{"formula": "NiZr₂P₂", "sg": "P6₃/mmc", "xc": "optPBE-vdW", "density of states within about 0.2 eV of the Fermi level [states/eV per atom]": 0.193}
{"formula": "Sb₅Se₈ (001) surface", "sg": "F-43m", "case": "thickness t = 11.7 Å", "xc": "DFT-PBEsol", "density of states within about 0.2 eV of the Fermi level [states/eV per atom]": 0.339}
{"formula": "C40 TaGe2", "sg": "P6422", "case": "(0001) surface, 4.5 Å film", "xc": "DFT-r2SCAN", "density of states within about 0.2 eV of the Fermi level [states/eV per atom]": 0.582}
{"formula": "CuIrZr", "sg": "Cmcm", "xc": "DFT (LDA)", "density of states within about 0.2 eV of the Fermi level [states/eV per atom]": 0.584}
{"formula": "Hf₂MgS₄ (001) surface", "sg": "C2/m", "case": "thickness t = 11.0 Å", "xc": "v2-sregTM", "remark": "doubtful", "density of states within about 0.2 eV of the Fermi level [states/eV per atom]": 0.441}
{"formula": "YMg₃Ca₂ (110) surface", "sg": "P4/mmm", "case": "thickness t = 8.1 Å", "xc": "DFT-PBEsol", "density of states within about 0.2 eV of the Fermi level [states/eV per atom]": 1.237}
{"formula": "YCaS₂", "case": "thin (110)-oriented layer, roughly 11 Å in thickness, a {100} face of the cubic parent, outermost calcium substituted with cadmium", "xc": "SOGGA", "density of states within about 0.2 eV of the Fermi level [states/eV per atom]": 0.319}
{"formula": "Ti3V2N4", "sg": "C2/m", "xc": "DFT-PBEsol", "density of states within about 0.2 eV of the Fermi level [states/eV per atom]": 0.320, "shear modulus (Hill average) [GPa]": 163.3, "Young's modulus (Hill average) [GPa]": 403.8, "Poisson's ratio (Hill average)": 0.236, "longitudinal speed of sound in a polycrystal [km/s]": 9.127, "transverse speed of sound in a polycrystal [km/s]": 5.364}
{"formula": "Heusler Co2MnGa", "sg": "Fm-3m", "xc": "DFT-PBEsol", "density of states within about 0.2 eV of the Fermi level [states/eV per atom]": 0.555, "mean Fermi velocity [10⁵ m/s]": 1.888, "spin polarisation near the Fermi level [%]": 75.31, "largest spin moment on one atom [μB]": 2.659, "lab value": "ordered moment 3 μB (L21, for Mn)"}
{"formula": "Nb₂YO₆ (010) surface", "sg": "C2/m", "case": "thickness t = 5.7 Å", "xc": "DFT-HSE06", "density of states within about 0.2 eV of the Fermi level [states/eV per atom]": 0.191}
{"formula": "Rh₃GeBi₂ (100) surface", "sg": "Cmc2₁", "case": "thickness t = 11.6 Å", "xc": "DFT-PBEsol", "density of states within about 0.2 eV of the Fermi level [states/eV per atom]": 0.700}
{"formula": "MgYAu2", "sg": "P4/mmm", "xc": "HSE12s", "remark": "doubtful", "density of states within about 0.2 eV of the Fermi level [states/eV per atom]": 0.394, "mean Fermi velocity [10⁵ m/s]": 8.934}
{"formula": "NiCu2Al", "sg": "I4/mmm", "case": "(100) surface, 3.5 Å film", "xc": "DFT-PBEsol", "density of states within about 0.2 eV of the Fermi level [states/eV per atom]": 0.642}
{"formula": "MoW₂Ta₂", "sg": "R-3m", "xc": "OFR2", "density of states within about 0.2 eV of the Fermi level [states/eV per atom]": 0.528}
{"formula": "In₃RhIr₂Mg₃ (10-10) surface", "sg": "P-62m", "case": "thickness t = 19.9 Å", "xc": "DFT (LDA)", "density of states within about 0.2 eV of the Fermi level [states/eV per atom]": 0.431}
{"formula": "PdTa₅ (100) surface", "sg": "Cmmm", "case": "thickness t = 9.2 Å", "xc": "DFT-r2SCAN", "density of states within about 0.2 eV of the Fermi level [states/eV per atom]": 1.049}
{"formula": "WIr3", "sg": "Pm-3m", "case": "(111) surface, 6.7 Å film", "xc": "DFT-r2SCAN", "density of states within about 0.2 eV of the Fermi level [states/eV per atom]": 0.641}
{"formula": "Zr₂Sc₆O", "sg": "C2/m", "xc": "DFT-HSE06", "density of states within about 0.2 eV of the Fermi level [states/eV per atom]": 1.028}
{"formula": "Ta₂Ti (110) surface", "sg": "I4/mmm", "case": "thickness t = 13.9 Å", "xc": "vdW-DF-C09", "density of states within about 0.2 eV of the Fermi level [states/eV per atom]": 1.560}
{"formula": "Sn₃Pt₇", "sg": "C2/m", "xc": "r2SCAN+SOC", "density of states within about 0.2 eV of the Fermi level [states/eV per atom]": 0.266}
{"formula": "Co2N", "case": "(100) film, about 8 Å thick", "xc": "vdW-DF3-opt2", "density of states within about 0.2 eV of the Fermi level [states/eV per atom]": 1.081}
{"formula": "AlZnCuPd (110) surface", "sg": "P4mm", "case": "thickness t = 8.6 Å", "xc": "DFT-PBEsol", "density of states within about 0.2 eV of the Fermi level [states/eV per atom]": 0.340}
{"formula": "L12 Ir₃Ti (311) surface", "case": "thickness t = 4.6 Å", "xc": "vdW-DF-C09", "density of states within about 0.2 eV of the Fermi level [states/eV per atom]": 1.105}
{"formula": "HgCd₂O₃", "sg": "R-3m", "xc": "OFR2", "density of states within about 0.2 eV of the Fermi level [states/eV per atom]": 0.117}
{"formula": "Co8N", "sg": "Fm-3m", "case": "(111) surface, 12.3 Å film", "xc": "DFT-HSE06", "remark": "doubtful: the cells may be in different spin or electronic states, so their differences needn't come from the stated change", "density of states within about 0.2 eV of the Fermi level [states/eV per atom]": 0.164, "spin polarisation near the Fermi level [%]": 41.85, "largest spin moment on one atom [μB]": 2.163}
{"formula": "GaRuMg", "case": "thin (110)-oriented layer, thickness ≈ 14 Å", "xc": "DFT-r2SCAN", "density of states within about 0.2 eV of the Fermi level [states/eV per atom]": 0.499}
{"formula": "AlPdPtMg (110) surface", "sg": "F-43m", "case": "thickness t = 13.1 Å", "xc": "mBEEF", "density of states within about 0.2 eV of the Fermi level [states/eV per atom]": 0.414}
{"formula": "PuCoC2", "sg": "Amm2", "xc": "DFT-r2SCAN", "density of states within about 0.2 eV of the Fermi level [states/eV per atom]": 0.590, "mean Fermi velocity [10⁵ m/s]": 1.429, "spin polarisation near the Fermi level [%]": 65.90, "largest spin moment on one atom [μB]": 4.784}
{"formula": "ScPd2Sn", "case": "(10-10) film, about 12 Å thick (on the ordered crystal's own axes)", "xc": "DFT-PBEsol", "density of states within about 0.2 eV of the Fermi level [states/eV per atom]": 0.532}
{"formula": "La2PtCuGe4", "sg": "Amm2", "case": "(010) surface, 4.3 Å film", "xc": "DFT-PBEsol", "density of states within about 0.2 eV of the Fermi level [states/eV per atom]": 0.574}
{"formula": "AuTa₈", "sg": "I4/mmm", "xc": "DFT-PBEsol", "density of states within about 0.2 eV of the Fermi level [states/eV per atom]": 0.755, "shear modulus (Hill average) [GPa]": 75.24, "Young's modulus (Hill average) [GPa]": 201.9, "elastic constant C11 [GPa]": 290.6, "elastic constant C12 [GPa]": 181.3, "elastic constant C13 [GPa]": 170.6}
{"formula": "TiPdCuIn", "sg": "F-43m", "case": "(110) surface, 4.4 Å film", "xc": "TASK", "density of states within about 0.2 eV of the Fermi level [states/eV per atom]": 0.740}